Calculated properties

Pt7ZnGe2 (I4/mmm) by r2SCAN meta-GGA → L* value 83, colour parameter a* -1, CIE 1976 b* coordinate 2, C* (CIELAB color) 2
AuCu$_4$La (F$\bar{4}$3m) by r2SCAN meta-GGA → L* value 80, colour parameter a* -7, CIE 1976 b* coordinate 3, C* (CIELAB color) 8
Mg$_2$Ni$_4$Si$_3$ (Cmce) by r2SCAN meta-GGA → L* value 80, colour parameter a* -1, CIE 1976 b* coordinate 8, C* (CIELAB color) 8
ZrRhCu2 (I4/mmm) by r2SCAN meta-GGA → L* value 78, colour parameter a* -2, CIE 1976 b* coordinate -3, C* (CIELAB color) 4
In$_7$Mg$_2$ (P$\bar{3}$1m) by r2SCAN meta-GGA → L* value 95, colour parameter a* 0.00, CIE 1976 b* coordinate -1, C* (CIELAB color) 1
PtGeTe4 (C2/m) by r2SCAN+rVV10 → L* value 85, colour parameter a* 0.00, CIE 1976 b* coordinate 2, C* (CIELAB color) 2
AlC$_2$SeZr$_4$ (P$\bar{6}$m2) by r2SCAN meta-GGA → L* value 72, colour parameter a* -1, CIE 1976 b* coordinate 6, C* (CIELAB color) 6
Sc3As (Pnma) by r2SCAN meta-GGA → L* value 72, colour parameter a* 3, CIE 1976 b* coordinate 10, C* (CIELAB color) 10
Fe$_6$GeMn (P$\bar{6}$m2) by r2SCAN meta-GGA → L* value 82, colour parameter a* -2, CIE 1976 b* coordinate 0.00, C* (CIELAB color) 2
marcasite CoS$_2$ by r2SCAN meta-GGA → L* value 68, colour parameter a* -2, CIE 1976 b* coordinate -2, C* (CIELAB color) 2
MoNbW$_2$ (F$\bar{4}$3m) by r2SCAN meta-GGA → L* value 79, colour parameter a* 2, CIE 1976 b* coordinate 0.00, C* (CIELAB color) 2
Al$_3$IrSc$_2$ (R$\bar{3}$m) by r2SCAN meta-GGA → L* value 80, colour parameter a* -3, CIE 1976 b* coordinate 14, C* (CIELAB color) 15
Al$_3$Mo$_2$Zn$_9$ (P$\bar{3}$m1) by r2SCAN meta-GGA → L* value 71, colour parameter a* 0.00, CIE 1976 b* coordinate -8, C* (CIELAB color) 8
LuO$_6$Pu$_2$ (Immm) by r2SCAN+U → L* value 52, colour parameter a* -1, CIE 1976 b* coordinate -1, C* (CIELAB color) 1
GaNi$_3$Sc$_4$ (R$\bar{3}$m) by r2SCAN meta-GGA → L* value 67, colour parameter a* 3, CIE 1976 b* coordinate -7, C* (CIELAB color) 7
AgPd$_2$Se (Cmcm) by r2SCAN meta-GGA → L* value 77, colour parameter a* 0.00, CIE 1976 b* coordinate 0.00, C* (CIELAB color) 0.00
BaMg$_3$Rh$_2$ (P6/mmm) by r2SCAN meta-GGA → L* value 73, colour parameter a* -2, CIE 1976 b* coordinate -4, C* (CIELAB color) 5
Al$_8$Mg$_3$Y (P3m1) by r2SCAN meta-GGA → L* value 88, colour parameter a* 2, CIE 1976 b* coordinate -2, C* (CIELAB color) 3
Pd$_5$Sn$_2$Y$_2$ (P4/mmm) by r2SCAN meta-GGA → L* value 78, colour parameter a* 6, CIE 1976 b* coordinate 5, C* (CIELAB color) 8
In$_2$PdSnSr (I4mm) by r2SCAN meta-GGA → L* value 82, colour parameter a* 1, CIE 1976 b* coordinate 1, C* (CIELAB color) 1
Sc2HfPt3 (Immm) by r2SCAN meta-GGA → L* value 78, colour parameter a* -1, CIE 1976 b* coordinate 6, C* (CIELAB color) 7
Ca$_3$In$_5$Ni$_2$ (P4/mbm) by r2SCAN meta-GGA → L* value 82, colour parameter a* 0.00, CIE 1976 b* coordinate 2, C* (CIELAB color) 2
ErCuGe (P63mc) by r2SCAN meta-GGA → L* value 83, colour parameter a* -3, CIE 1976 b* coordinate 9, C* (CIELAB color) 9
AlPaTc$_2$ (P4/mmm) by r2SCAN meta-GGA → L* value 77, colour parameter a* -1, CIE 1976 b* coordinate -2, C* (CIELAB color) 2